Simulation summary

At the RPBE ΔSCF on r²SCAN+rVV10 geometries level, a C atom (in C2CoNO3; bonded to O and Co, and to 2 Ru and Al of the surface) of reacted Co(CO)3(NO) (split into C2CoNO3 (on Al and Ru) and CO (on Ru)) on bare RuAl (110) substrate (coverage 1.00 per nm²) (remark: not checked against measurements; other products may be lower) shows a carbon 1s binding energy plus the work function of the adsorbate-free surface, relative to the 1s binding energy of carbon bonded to oxygen and cobalt in Co(CO)₃(NO) vapor of -3.65 eV.
At the DFT (PBEsol) level, perovskite SrHfO₃ with 1 Hf substituting for Sr and 1 Sr vacancy per 8 formula units (lowest arrangement found, stress-free, space group Pmm2, pseudocubic axes a ≤ b ≤ c) (remark: the same calculation in r2SCAN+rVV10 missed its lab check) shows a soft-mode frequency along the a axis of 46 cm⁻¹, a soft phonon frequency for polarization along b of 73 cm⁻¹, a soft-mode frequency (E ∥ c) of 163 cm⁻¹, a fractional soft-mode contribution to ε_ion along a of 0.40, a Δε_soft/ε_ion along b of 0.15 and a ratio of the soft-mode dielectric strength to the ionic permittivity along c of 0.10.
According to DFT (LDA), Bi-substituted polar orthorhombic HfO₂ with Bi on 6.25% of cation sites and 1.56% of the O sites vacant to compensate it (stress-free, one quasi-random Hf30Bi2O63 cell, single domain, axis 1 the long one and 3 along the polarization as counted from fluorite) (remark: not checked against measurements) has a piezoelectric strain coefficient d33 of -2.3 pm/V, a piezoelectric strain coefficient d31 of -2.0 pm/V, a piezoelectric strain coefficient d32 of -2.1 pm/V, a piezoelectric strain coefficient d15 of -2.3 pm/V, a piezoelectric strain coefficient d24 of 7.3 pm/V and a d33,f of a substrate-clamped film along the c axis of -3.73 pm/V.
According to LC-ωPBE-D3(BJ)/SMD//B3LYP-D4, the aqueous oxidation of the Ge-Si bond of GeH-Si at a corner of a ten-atom cage cut from silicon and capped with H, as on a (111) face, with Si elsewhere (a cluster model of SiGe) by peracetic acid (3 further explicit waters, etchant at 1 mol/L, multistep oxidation) (remark: this method missed its lab check; the change with temperature is unreliable; ωB97M-V's barriers for Ge and SiGe are far above those from measured etch rates) has a log10 of the per-bond transition state theory rate in s⁻¹ at 80 °C in 1 M etchant of -9.0.
At the r²SCAN+rVV10 level, La-substituted wurtzite GaN (8.33% cation-site substitution) ((0001) film at +2% biaxial strain, one quasi-random Ga44La4N48 cell) shows a mean Z*⊥(Ga), perpendicular to c of 2.70 e, an average cc component of the Born effective charge tensor of Ga of 2.79 e, a mean Z*⊥(La), perpendicular to c of 3.84 e, an average cc component of the Born effective charge tensor of La of 4.02 e, a mean Z*⊥(N), perpendicular to c of -2.79 e and an average cc component of the Born effective charge tensor of N of -2.89 e.
At the rev-vdW-DF2 level, H(ads) on Ir(111) with an existing CO coverage of 5.6 nm⁻² (1.61 nm² cell) shows a shortest H–Ir bond length between adsorbate and surface of 1.60 Å.
According to ωB97X-D3(BJ), gaseous PH2I⁻ (doublet, anion of: iodophosphine) has a P partial atomic charge (Hirshfeld) of -0.23 e, a Hirshfeld charge per H atom of -0.04 e, an I partial atomic charge (Hirshfeld) of -0.68 e, a P Hirshfeld spin population of 0.69, a Hirshfeld ρs per H atom of 0.02 and an I Hirshfeld spin population of 0.26.
According to ωB97M-V//ωB97X-D3(BJ), the gas-phase dissociative ionization e⁻ + BCl(OiPr) → BCl + OiPr⁺ (rearranged) + 2 e⁻ (remark: not checked against measurements) has a thermochemical threshold Eth(0 K) of 9.66 eV.
At the RPBE on r²SCAN geometries level, vacancy-assisted zinc migration in N1 Zr1 [No. 225] (on N's site, paired with a vacancy of N, rich limits set by the pure elements or spontaneous vacancies, ignoring other compounds) (remark: the same calculation in r2SCAN missed its lab check; diffusion in real samples may be far faster) shows an activation energy of diffusion with equilibrium vacancies, Zr-rich of 2.70 eV and an activation energy of diffusion with equilibrium vacancies, N-rich of 4.67 eV.
According to r²SCAN+rVV10, Mg and Si co-doped wurtzite Al₀.₇₅Sc₀.₂₅N (4.17% and 4.17% of cation sites, respectively) (stress-free, one quasi-random Al32Sc12Si2Mg2N48 cell) has a mean atomic charge of Al from Bader analysis of 2.50 e, a mean atomic charge of Si from Bader analysis of 3.14 e, a mean atomic charge of Sc from Bader analysis of 1.88 e, a mean atomic charge of Mg from Bader analysis of 1.69 e and a mean atomic charge of N from Bader analysis of -2.34 e.
According to LAK, NaZnSb [P4/nmm] (r2SCAN structure) (remark: its Fermi surface is small, so slight doping could change this greatly; it has a gap, or nearly one, in some functional, so may be no metal) has a ballistic conductance per unit area across the (001) plane of 0.0130 ×10¹⁵ S/m², a ballistic conductance per unit area across the (100) plane of 0.0464 ×10¹⁵ S/m², a ballistic conductance per unit area across the (110) plane of 0.0515 ×10¹⁵ S/m², a ballistic conductance per unit area across the (101) plane of 0.0419 ×10¹⁵ S/m² and a ballistic conductance per unit area across the (111) plane of 0.0479 ×10¹⁵ S/m².
According to DFT (r2SCAN), Si substituting for Ti at the (113) twin boundary in C54 TiSi₂ (1.4 solute atoms per nm², with a the shortest axis and c the longest) (remark: not checked against measurements) has a ΔE_seg, most stable site, referenced to the like site in bulk TiSi₂ (negative for binding) of -2.35 eV.
At the r²SCAN molecular dynamics level, the recoil ejection of H from the surface of H-modified Ru(0001) (1.3 H nm⁻² added to the bare surface) (kick along the outward normal to the H atom, which has 3 H-Ru bonds to the surface and is outermost, 0.76 nm² cell at 0 K, one trajectory after a recoil of 3.067 eV) shows a maximum restoring force F_max on H of 2.02 eV/Å, an outward z-displacement of H at max. force of 0.98 Å, an angle between the flight direction and the surface normal as the H comes clear of 1 deg, a lateral kinetic energy of the H atom as it clears the surface of 0.00 eV, a slab kinetic energy as the H atom clears the surface of 0.01 eV and a greatest atomic displacement in the substrate at the instant the recoiling H escapes of 0.01 Å.
At the DFT (LDA) level, Er-substituted polar orthorhombic HfO₂ with Er on 6.25% of cation sites and 1.56% of the O sites vacant to compensate it ((111) film at 0% biaxial strain, one quasi-random Hf30Er2O63 cell, single domain, axis 1 the long one and 3 along the polarization as counted from fluorite) (remark: not checked against measurements) shows an effective piezoelectric coefficient d33,f of a clamped film along the film normal of -1.32 pm/V.
At the scalar-relativistic MP2 level, the F–Ru pair (neutral atoms, isolated) (lowest electronic state found, relative to the separate atoms) (remark: not checked against measurements) shows a V(r = 1.3 Å) of 6.292 eV, a V(r = 1.4 Å) of 1.437 eV and a V(r = 1.5 Å) of -1.369 eV.
According to transition-state theory on rev-vdW-DF2//r²SCAN+rVV10, tetrakis(dimethylamido)hafnium adsorbed on a full inhibitor layer of butanoic acid (bound by nPrCOOH → C4H7O* + O* + ½ H2; 4.0 per nm²), less one molecule per cell, on bare tungsten(110) (1.48 nm² cell) (remark: not checked against measurements; with estimated vibrations) has an Arrhenius E_des for intact molecular desorption at 250 °C of 0.97 eV, a base-10 logarithm of the rate constant for desorption of the intact molecule in s⁻¹ at 150 °C of 7.5, a base-10 logarithm of the rate constant for desorption of the intact molecule in s⁻¹ at 250 °C of 9.7 and a base-10 logarithm of the rate constant for desorption of the intact molecule in s⁻¹ at 350 °C of 11.2.
According to r²SCAN+rVV10, monoclinic (P21/c) Hf0.5Zr0.5O2 with Al on 3.12% of the cation sites, Ga on 3.12% of the cation sites and compensating vacancies on 1.56% of the O sites (stress-free, one quasi-random Hf15Zr15AlGaO63 cell) has an angle between the a and c axes of the monoclinic cell (β) of 99.2 deg and a crystal volume per cation-sublattice site of 34.44 Å^3.
At the DFT (PBEsol) level, Ag2ScAl [Fm-3m] (remark: not checked against measurements) shows a total EPC strength λ of 0.339, a transport electron-phonon coupling constant λtr of 0.368 and an ω_log of 11.1 meV.
According to r²SCAN on r²SCAN+rVV10 geometries, a surface Co atom (bonded to 7 Si, and to N of the adsorbate; 0.2 Å below the adsorbate-free surface's top heavy atom) beside intact adsorbed N2 on uncovered (111) face of CoSi₂ with a terminal silicon–cobalt–silicon trilayer (coverage 0.91 per nm²) has an initial-state Bader charge of Co (no core hole) of -0.47 e and a final-state Bader charge of Co, including the core-hole charge of -0.31 e.
At the rev-vdW-DF2 level, interstitial F in the subsurface of Si-terminated tetragonal MoSi₂(112) (1.2 F atoms/nm², most stable site 2.15 to 4.3 Å deep) shows a h_F above the clean-surface top atomic plane of -5.01 Å, a shortest F–Si distance of 1.80 Å, a shortest F–Mo distance of 2.15 Å and a Bader net atomic charge Q(F) of -0.92 e.
According to LAK, interstitial F in an amorphous HfO₂ stack with W(110) electrodes on both sides and 6.2 extra O per nm² (2.2 Å from the electrode's outer plane at interface 1, 8.8×10¹³ per cm²) (remark: one site in one model; not checked against measurements) has a defect formation energy for electrons exchanged with the electrode Fermi level, with respect to F₂ molecules of -4.19 eV.
According to r²SCAN-D4//ωB97X-D3(BJ), the gas-phase dissociative electron attachment e⁻ + CH2OMe → HCHO + CH3⁻ (parent molecule: methoxymethyl radical) (remark: not checked against measurements) has a thermochemical threshold Eth(0 K) of 0.53 eV.
According to HISS + transition-state theory with a kT/h prefactor, a two-Si-backed N dangling-bond trap near the Si₃N₄-on-Si(001) interface (1.6 Å into the amorphous Si3N4 from interface 2, total charge +1, reaction: N-H → bare N + H in a nearby bond) (remark: one path at one site in one model; a carrier stays in the bands, so the reacting atoms have another charge; not checked against measurements) has a log10 of the zero-point-energy-corrected forward reaction frequency in Hz (s⁻¹) at 125 °C of -30.3 and a log10 of the zero-point-energy-corrected forward reaction frequency in Hz (s⁻¹) at 400 °C of -12.4.
At the BEEF-vdW on rescaled rev-vdW-DF2 geometries level, substitutional N at the Si site 0.3 Å below the Ni/Si-terminated NiSi(111) surface (axes b < a < c, N relaxes off the site) (remark: the same calculation in rev-vdW-DF2 missed its lab check on pure metals) shows a substitution energy of N for Si (N referenced to gas-phase NH₃ minus 3/2 H₂, Si to solid Si) of 1.60 eV and a segregation energy relative to the equivalent site 4.9 Å below the surface (negative if this site is favored) of -2.18 eV.
According to harmonic transition-state theory on RPBE//rev-vdW-DF2, the reaction SiH2OC(CH3)(CHC(CH3)(O))* → acac* + SiH2* on Si-terminated NiSi2(111) (acac: acetylacetonate) has a log10 of the forward rate constant in s⁻¹ at 200 °C of 6.8, a log10 of the forward rate constant in s⁻¹ at 300 °C of 8.2, a log10 of the forward rate constant in s⁻¹ at 400 °C of 9.2 and a base-10 logarithm of the per-site reverse rate constant in s⁻¹ at 300 °C and unit coverages of 8.8.
According to PBE0-D3(BJ)//ωB97X-D3(BJ), dissociative electron capture by gaseous SiH₂I₂ to give SiH₂I + I⁻ (remark: not checked against measurements) has a thermochemical threshold Eth(0 K) of 0.08 eV.
At the PBEsol ΔSCF on r²SCAN+rVV10 geometries level, a surface Al atom (bonded to 5 O; 0.6 Å below the adsorbate-free surface's top heavy atom) beside reacted ZnEt2 (split into C2H5Zn (on O) and C2H5 (on Al)) on bare α-Al₂O₃ (0001) substrate (coverage 0.73 per nm²) (remark: its lab check passed, but had no case like this; other products may be lower) shows an Al 2p3/2 binding energy shift relative to the substrate peak of -0.09 eV.
At the ωB97M-V//PBE0-D3(BJ) level, the gas-phase reaction AuMe(OH2) → AuMe + H2O (remark: this method missed its lab check) shows a bond dissociation enthalpy, ΔH_298 of 69.4 kJ/mol, a ΔG_rxn at 298 K and 1 bar of 35 kJ/mol, a ΔG_rxn at 500 K and 1 bar of 11 kJ/mol and a ΔG_rxn at 700 K and 1 bar of -12 kJ/mol.
At the DFT (r2SCAN) level, polar orthorhombic (Pca21) Hf0.5Zr0.5O2 with Sc on 6.25% of the cation sites, compensating vacancies on 1.56% of the O sites and uncompensated vacancies on 1.56% of the O sites (stress-free, one quasi-random Hf15Zr15Sc2O62 cell, uniform polarization reversal with the polar and spacer layers swapping roles) (remark: not checked against measurements) shows a relative energy of the reversed state (initial state = 0, dopants not redistributed) of 17.9 meV per formula unit and a spontaneous polarization Ps (half the switched charge along c) of 46.4 μC/cm2.
At the r²SCAN-D4/SMD//B3LYP-D4 level, the H₃PO₄-aided breaking of the Si-Si bond by H2O under aqueous conditions in silicon modeled as the cluster Si(SiH₃)(OH)₂-SiH₃ (3 further explicit waters, etchant at 1 mol/L, direct path with no adduct) (remark: this method missed its lab check) shows a Gibbs free energy of activation ΔG‡ at 25 °C for the greatest climb from the reactants or any previously reached minimum of 87.4 kJ/mol and a log10 of the per-bond transition state theory rate in s⁻¹ at 25 °C in 1 M etchant of -2.5.
At the ωB97M-V//ωB97X-D3(BJ) level, gaseous Ru(cod)(CO)3 (name: tricarbonyl(1,5-cyclooctadiene)ruthenium) shows an energy change of the cation on relaxation from the neutral geometry of -0.93 eV.
At the r²SCAN+rVV10 level, the 180-degree domain wall lying in the (100) plane of tetragonal BaTiO₃ (at -2% biaxial strain across the polar axis) (remark: this method missed its lab check) shows a domain-wall width, defined as 2ξ of the fitted tanh profile of 2.2 Å.